Simulation summary

Formula  Symmetry  Method  Remark  Result
monoclinic Am5Ru2O12  C2/m, No. 12  HSE06  -  theoretical band gap in one spin channel 3.56 eV
triclinic Cs3Pu2Cl8  P-1, No. 2  r²SCAN+rVV10 shifted to the HSE06 gap  -  n∞ 2.22; clamped-ion dielectric permittivity ε(∞) 4.93; refractive index at 589 nm 1.76; long-wavelength birefringence 1.171; birefringence (λ = 589 nm) 0.183; threshold energy for direct absorption of 1 per micrometer 0.57 eV
SrRhO2  Cmcm  r2SCAN  -  Rh atomic magnetic moment μ(Rh) 0.19 Bohr magnetons; O atomic magnetic moment μ(O) 0.06 Bohr magnetons
tetragonal USF  P4/nmm, No. 129  r2SCAN  -  U atomic magnetic moment μ(U) 2.52 Bohr magnetons; S atomic magnetic moment μ(S) -0.03 Bohr magnetons
tetragonal Fe3Rh  P4/mmm, No. 123  r2SCAN  -  electron occupation of the 3d subshell per iron atom 6.6; occupied Fe 3d band center relative to the Fermi level -2.82 eV; electron occupation of the 4d subshell per rhodium atom 8.4; occupied Rh 4d band center relative to the Fermi level -3.24 eV
monoclinic K3IBrCl  P2_1/m, No. 11  r²SCAN+rVV10  -  avg. Bader charge (K) 0.84 e; avg. Bader charge (I) -0.82 e; avg. Bader charge (Br) -0.84 e; avg. Bader charge (Cl) -0.85 e
BaSrHgAs2  Cmc21  r²SCAN+rVV10 shifted to the HSE06 gap  -  n∞ 3.31; clamped-ion dielectric permittivity ε(∞) 11.0; refractive index at 589 nm 3.82; long-wavelength birefringence 0.157; birefringence (λ = 589 nm) 0.355; threshold energy for direct absorption of 1 per micrometer 0.94 eV
CrI2Br  C2/m  r²SCAN+U+rVV10  -  avg. Bader charge (Cr) 1.32 e; avg. Bader charge (I) -0.39 e; avg. Bader charge (Br) -0.54 e
orthorhombic Hf3Rh4Ge2Si2  Immm, No. 71  r2SCAN  -  nearest-neighbour Rh–Si distance 2.42 Å; nearest-neighbour Rh–Ge distance 2.43 Å; nearest-neighbour Hf–Si distance 2.82 Å; nearest-neighbour Hf–Ge distance 2.83 Å
rhombohedral ordered Sn0.5Ge0.5Sb  R-3m, No. 166  r²SCAN+rVV10  -  electron occupation of the 5s subshell per tin atom 1.6; occupied Sn 5s band center relative to the Fermi level -6.95 eV; electron occupation of the 5p subshell per tin atom 2.4; occupied Sn 5p band center relative to the Fermi level -3.52 eV; electron occupation of the 4s subshell per germanium atom 1.6; occupied Ge 4s band center relative to the Fermi level -8.00 eV
LiTlZrBr6  P-31c  r²SCAN+rVV10  -  electron occupation of the 6s subshell per thallium atom 2.0; occupied Tl 6s band centre relative to the VBM -3.45 eV; electron occupation of the 6p subshell per thallium atom 0.8; electron occupation of the 4d subshell per zirconium atom 2.5; electron occupation of the 4p subshell per bromine atom 5.4; occupied Br 4p band centre relative to the VBM -2.03 eV
monoclinic PbIn2Br2Cl2  C2/m, No. 12  HSE06  -  theoretical electronic band gap 2.26 eV
orthorhombic Sc4NSe3  Cmmm, No. 65  r2SCAN  -  Fermi-level DOS projected onto Sc 3d orbitals (per eV per Sc atom) 0.75; Fermi-level DOS projected onto N 2p orbitals (per eV per N atom) 0.041; Fermi-level DOS projected onto Se 4p orbitals (per eV per Se atom) 0.072
monoclinic Li2FeCr(PO4)2  P2_1/m, No. 11  r²SCAN+U  -  density-of-states mass of conduction electrons 13 m_0; effective density of states in the conduction band at 300 K 1.2e+21 cm^-3; ΔE to next CB (same spin) 0.48 eV; mh 20 m_0; hole DOS mass mdh 13 m_0; 300 K effective density of valence-band states NV 1.2e+21 cm^-3
monoclinic Na2Zn2O3  P2_1/c, No. 14  r2SCAN  -  average electron effective mass 0.29 m_0
CsCl-type CaHg  -  r2SCAN  metallic, and in good metals electrons carry most of the heat  κel at 300 K from the Wiedemann–Franz relation 68 W/(m·K); K/μ 1.83; vl 3.11 km/s; transverse speed of sound 1.75 km/s; mean acoustic wave velocity 1.94 km/s; Debye characteristic temperature 194 K; κL,min 0.41 W/(m·K)
cubic Mg3Co2Ga  Fd-3m, No. 227  r2SCAN  -  cell volume per atom 15.9 Å3/atom
Sr3Ag8  Immm  r2SCAN  -  electron occupation of the 4d subshell per silver atom 9.9; occupied Ag 4d band center relative to the Fermi level -4.84 eV
orthorhombic Mg6MnRh5  Cmmm, No. 65  r2SCAN  -  electron occupation of the 3d subshell per manganese atom 5.6; occupied Mn 3d band center relative to the Fermi level -3.38 eV; electron occupation of the 4d subshell per rhodium atom 8.9; occupied Rh 4d band center relative to the Fermi level -1.87 eV
BaZnGaF7  P21/c  HSE06  -  theoretical Eg^dir 7.42 eV; theoretical electronic band gap Eg with SOC included 7.40 eV
orthorhombic CaNiSn4  Cmcm, No. 63  r2SCAN  -  average QTAIM atomic volume of Ca 14.9 Å^3; average QTAIM atomic volume of Ni 15.9 Å^3; average QTAIM atomic volume of Sn 28.2 Å^3
monoclinic Ag2Ga3Al4  C2/m, No. 12  r2SCAN  -  principal EFG component Vzz at the Ag site -2.07 ×10²¹ V/m²; asymmetry parameter η of the Ag EFG tensor 0.63
tetragonal Cr2ReO6  P4_2/mnm, No. 136  r²SCAN+U  -  stiffness coefficient c11 306 GPa; stiffness coefficient c12 207 GPa; stiffness coefficient c13 161 GPa; stiffness coefficient c33 489 GPa; stiffness coefficient c44 130 GPa; stiffness coefficient c66 227 GPa
monoclinic CrNbSe4S  P2_1/m, No. 11  r²SCAN+rVV10  -  magnitude of e²qQ/h at the Nb site 20.3 MHz; Nb NQR frequency ν_NQR (highest line) 3.36 MHz; principal EFG component Vzz at the S site -2.44 ×10²¹ V/m²; asymmetry parameter η of the S EFG tensor 0.77; magnitude of e²qQ/h at the S site 4.09 MHz; S NQR frequency ν_NQR (highest line) 2.24 MHz